First-principles data

LaY₂Rh₃C₆ (C2, monoclinic) | SG4 (remark: doubtful: it includes the strain energy of another functional's geometry) | E_f -0.32 eV atom⁻¹
InGa₄P₃As₂ (I4̄m2, tetragonal) | PET-MAD-S 1.6 (machine-learned potential) | E_f -0.45 eV atom⁻¹
MgTiAuAg (F4̄3m, cubic) | DFT (PBEsol) | E_f -0.31 eV atom⁻¹
Lu₆N₃S₂O (C2/m, monoclinic) | DFT (r2SCAN) | E_f -2.19 eV atom⁻¹
PbSi₄C₃Ge₂ (Cm, monoclinic) | DFT (r2SCAN) | E_f 0.33 eV atom⁻¹
quaternary Heusler MnFeCoSi | MACE-MPA-0 (machine-learned potential) | E_f -0.40 eV atom⁻¹
TlGa₄AlSb₆ (P3m1, trigonal) | DFT (PBEsol) | E_f -0.05 eV atom⁻¹
V₄AlSnC₂ (P6̄m2, hexagonal) | PET-MAD-S 1.6 (machine-learned potential) | E_f -0.49 eV atom⁻¹
Lu₄S (R3̄m, rhombohedral) | MACE-MPA-0 (machine-learned potential) | E_f -0.70 eV atom⁻¹
Rb2CaMgF6 (Fm-3m) | rev-vdW-DF2 | E_f -3.46 eV atom⁻¹
CdBe₅S₅Se (P3m1, trigonal) | DFT (r2SCAN) | E_f -1.04 eV atom⁻¹
chalcopyrite AgInSe₂ | DFT (r2SCAN) | E_f -0.54 eV atom⁻¹; vs experiment: formation enthalpy = -241.8 kJ/mol, or -0.6265 eV/atom
Sc₃Ru₂Au (Cmmm, orthorhombic) | r²SCAN+rVV10 | E_f -0.75 eV atom⁻¹
LiNaAl₂S₄ (I4̄, tetragonal) | revTPSS | E_f -1.27 eV atom⁻¹
Y₂Rh₄AlGa₃ (Amm2, orthorhombic) | optB86b-vdW (remark: doubtful: it includes the strain energy of another functional's geometry) | E_f -0.82 eV atom⁻¹
Mg₃HfZr₅ (Cm, monoclinic) | DFT (PBEsol) | E_f 0.04 eV atom⁻¹
Al₂O₃ (R3m, rhombohedral) | MACE-MPA-0 (machine-learned potential) | E_f -3.08 eV atom⁻¹; vs experiment: Al2O3 (phase not stated): formation enthalpy = -399 kcal/mol
CoIr7 (Fm-3m) | vdW-DF2 (remark: doubtful: it includes the strain energy of another functional's geometry) | E_f 0.15 eV atom⁻¹
CoZn3 (I4/mmm) | hybrid DFT (HSE06) (remark: doubtful: a missing or small moment may come from starting with too little spin, or none) | E_f 0.18 eV atom⁻¹
YGa₄ScN₆ (P3m1, trigonal) | WC | E_f -0.81 eV atom⁻¹
AgZn₂AlS₂O₂ (Fmm2, orthorhombic) | DFT (r2SCAN) | E_f -1.32 eV atom⁻¹
Hf₃PtSe₈ (P3̄m1, trigonal) | r²SCAN+D3(BJ) | E_f -1.27 eV atom⁻¹
AlRh6Si4 (P-6m2) | DFT (PBEsol) | E_f -0.79 eV atom⁻¹
Ti₂S₄Br₃Cl (P1, triclinic) | MS0 (remark: doubtful: it includes the strain energy of another functional's geometry) | E_f -1.12 eV atom⁻¹